Compound	Space group	System	Theory	Remark	Result
trigonal GaAlNAs	P3m1, No. 156	neutral arsenic vacancy (V_As) (next to 1 Al and 3 Ga), 32-atom supercell	BLYP	doubtful	DOS near E_F (about ±0.4 eV) 0.219 states/eV per atom
TaWMo	Fmm2	(010) surface, 6.9 Å film	DFT-PBE	-	DOS near E_F (about ±0.2 eV) 0.968 states/eV per atom